First-principles data

compound	space group	case	theory	calculated band gap [eV]
orthorhombic Au₄RbKCs₂Se₄	Imm2	-1% uniaxial strain along [100]	DFT (PBEsol)	1.57
tetragonal Ba₃STe₂	I4/mmm	-	hybrid DFT (HSE06)	2.24
VS2	R3m	-1.2% uniaxial strain along [1-100]	r2SCAN+rVV10	0.00
orthorhombic PSF₃	Pmn2₁	-	DFT-LDA	4.14